Calculated properties

| compound | system | theory | energy relative to the unstrained structure [meV/atom] | uniaxial normal stress (compression negative) [GPa] |
|---|---|---|---|---|
| inverse perovskite Sr3SnO | -3% uniaxial strain along [110], other dimensions held | PET-MAD-S 1.6 (machine-learned potential) | 8.140 | -3.260 |